Calculated properties

formula, symmetry, case, theory, remark, result
Sc4Pt2PdAg, #166, "Hf-for-Sc substitution (8-fold site), 1-in-16 replacement", BEEF-vdW, doubtful: it includes the strain energy of another functional's geometry, substitutional energy 0.6 eV
MgZnO2, #186, "neutral Zn vacancy, 32-atom host supercell", DFT-r2SCAN, -, net spin magnetisation per cell 2 μB; maximum local spin moment 0.488 μB
MgAlFe2Ni4C2, #139, -, DFT-r2SCAN, "doubtful: a missing or small moment may come from starting with too little spin, or none", B0 218 GPa
Fr3LuF6, I4/m, "neutral Fr vacancy (6-fold site), 30-atom cell", DFT-HSE06, -, theoretical max. energy gap near EF 7.258 eV; theoretical HOMO-LUMO gap 0.074 eV; net spin magnetisation per cell 1 μB; maximum local spin moment 0.101 μB
C14 Laves phase CaCd2 (10-10), -, film 10.3 angstroms in thickness, DFT-r2SCAN, -, theoretical bandgap energy 0.0 eV
InGaS3, #169, -, DFT (LDA), doubtful: it includes the strain energy of another functional's geometry, enthalpy of formation -0.7 eV/atom
CdZn3S2Te2, P3m1, -, DD-RSH-CAM, -, theoretical max. energy gap near EF 1.662 eV; theoretical HOMO-LUMO gap 1.662 eV
HfZr2TiS6O2, #5, -, CAM-B3LYP, -, theoretical bandgap energy 4.2 eV
HfPd6Al, #123, "Ni-for-Pd substitution (next to 4 Hf and 8 Pd), 1-in-24 replacement", r2SCAN+rVV10, -, DOS within ~0.4 eV of EF 0.443 states/eV per atom
LaBiAl2O6, R3, "Sn substituting for Bi, 1 in 4", SevenNet-l3i5 (machine-learned potential), -, substitutional energy 0.4 eV
La2Ir4AlSn3, #115, "neutral antisite Al on the Sn sublattice (4-fold site), 30-atom host supercell", DFT-r2SCAN, -, average nearest-neighbor outward relaxation at the defect site -0.134 Å; largest displacement of a host atom 0.172 Å
Sc3PdO, #63, "neutral Sc vacancy (14-fold site), 30-atom host supercell", PBEsol+DMFT, -, largest long-lived d-shell local moment in the paramagnetic state 0.012 μB; highest instantaneous on-site magnetic moment of the d electrons 0.778 μB